First-principles data

With PBE+D3(BJ), we obtain for AlB₃N₄ [Imm2, No. 44] an electron effective mass of 0.68 m_e.
Calculations on Sn₂GeSi₃N₈ [Pm, No. 6] (+2.4% uniaxial strain parallel to [001]) with r2SCAN meta-GGA yield an electron effective mass of 0.34 m_e.